We ran optB88-vdW//rev-vdW-DF2 on the reaction Co(tmeda)Cl2(g) + H2O2(g) → Co(s) + tmeda(g) + O2(g) + 2 HCl(g) (tmeda: tetramethylethylenediamine) (remark: this method missed its lab check, putting depositions too far uphill) and found that its reaction energy (electronic) is 2.26 eV, its free energy of reaction, ΔGr, at 200 °C and a partial pressure of 1 bar for each gas is 0.68 eV, its free energy of reaction, ΔGr, at 300 °C and a partial pressure of 1 bar for each gas is 0.42 eV and its free energy of reaction, ΔGr, at 400 °C and a partial pressure of 1 bar for each gas is 0.15 eV.
When the reaction Hf(N(CH3)2)3Cp(g) + 13/2 SiH2I2(g) → HfSi(s) + SiI4(g) + 4 C2H4(g) + 9/2 SiI2(g) + 3 HCN(g) + 17/2 H2(g) is calculated with rev-vdW-DF2 (remark: this method missed its lab check, putting depositions too far uphill), the reaction energy (electronic) is 13.75 eV, the free energy of reaction, ΔGr, at 200 °C and a partial pressure of 1 bar for each gas is 3.52 eV, the free energy of reaction, ΔGr, at 300 °C and a partial pressure of 1 bar for each gas is 1.66 eV and the free energy of reaction, ΔGr, at 400 °C and a partial pressure of 1 bar for each gas is -0.21 eV.
We ran r2SCAN+rVV10//rev-vdW-DF2 on the reaction Ru(Me-amd)2(CO)2(g) + chd(g) → Ru(s) + cyclo[CH2CH2CH2CH2CHCH](g) + 2 CH3NC(CH3)NCH2(g) + 2 CO(g) (Me-amd: N,N'-dimethylacetamidinate, chd: 1,3-cyclohexadiene) (remark: this method missed its lab check, putting depositions too far uphill) and found that its reaction energy (electronic) is 3.57 eV, its free energy of reaction, ΔGr, at 200 °C and a partial pressure of 1 bar for each gas is 1.20 eV, its free energy of reaction, ΔGr, at 300 °C and a partial pressure of 1 bar for each gas is 0.76 eV and its free energy of reaction, ΔGr, at 400 °C and a partial pressure of 1 bar for each gas is 0.32 eV.
We ran optB88-vdW//rev-vdW-DF2 on the reaction Ni(EtCp)2(g) + Al(CH3)3(g) → NiAl(s) + 2 cyclo[C(CHCH3)CHCHCHCH](g) + 3/2 C2H4(g) + 5/2 H2(g) (remark: this method missed its lab check, putting depositions too far uphill) and found that its reaction energy (electronic) is 1.71 eV, its free energy of reaction, ΔGr, at 200 °C and a partial pressure of 1 bar for each gas is -1.14 eV, its free energy of reaction, ΔGr, at 300 °C and a partial pressure of 1 bar for each gas is -1.62 eV and its free energy of reaction, ΔGr, at 400 °C and a partial pressure of 1 bar for each gas is -2.11 eV.
We ran r2SCAN+rVV10//rev-vdW-DF2 on the reaction 5 TiI4(g) + 29/3 SiH3CH3(g) → Ti5Si3(s) + 20/3 SiI3CH3(g) + 13 H2(g) + 3 CH4(g) (remark: this method missed its lab check, putting depositions too far uphill) and found that its reaction energy (electronic) is 0.60 eV, its free energy of reaction, ΔGr, at 200 °C and a partial pressure of 1 bar for each gas is -2.91 eV, its free energy of reaction, ΔGr, at 300 °C and a partial pressure of 1 bar for each gas is -3.58 eV and its free energy of reaction, ΔGr, at 400 °C and a partial pressure of 1 bar for each gas is -4.28 eV.
We ran RPBE//rev-vdW-DF2 on the reaction 5/3 Ni2Al3(s) + NiCl2(g) → 13/3 NiAl(s) + 1/3 [AlCl3]2(g) (remark: this method missed its lab check, putting depositions too far uphill) and found that its reaction energy (electronic) is -3.74 eV, its free energy of reaction, ΔGr, at 200 °C and a partial pressure of 1 bar for each gas is -3.22 eV, its free energy of reaction, ΔGr, at 300 °C and a partial pressure of 1 bar for each gas is -3.12 eV and its free energy of reaction, ΔGr, at 400 °C and a partial pressure of 1 bar for each gas is -3.01 eV.
When the reaction Co(iPr-amd)2(g) + 2/3 Si3H8(g) → CoSi2(s) + 2 CH3CH(CH3)NCCH2(g) + 2 CH3CN(g) + C2H4(g) + 17/3 H2(g) (iPr-amd: N,N'-diisopropylacetamidinate) is calculated with RPBE//rev-vdW-DF2 (remark: this method missed its lab check, putting depositions too far uphill), the reaction energy (electronic) is 3.13 eV, the free energy of reaction, ΔGr, at 200 °C and a partial pressure of 1 bar for each gas is -4.19 eV, the free energy of reaction, ΔGr, at 300 °C and a partial pressure of 1 bar for each gas is -5.47 eV and the free energy of reaction, ΔGr, at 400 °C and a partial pressure of 1 bar for each gas is -6.76 eV.
When the reaction Rh(hfac)(CO)2(g) + 1/4 CH3OH(g) → Rh(s) + Hhfac(g) + 9/4 CO(g) (Hhfac: hexafluoroacetylacetone (enol), hfac: hexafluoroacetylacetonate) is calculated with rev-vdW-DF2 (remark: this method missed its lab check, putting depositions too far uphill), the reaction energy (electronic) is 1.56 eV, the free energy of reaction, ΔGr, at 200 °C and a partial pressure of 1 bar for each gas is -0.02 eV, the free energy of reaction, ΔGr, at 300 °C and a partial pressure of 1 bar for each gas is -0.32 eV and the free energy of reaction, ΔGr, at 400 °C and a partial pressure of 1 bar for each gas is -0.61 eV.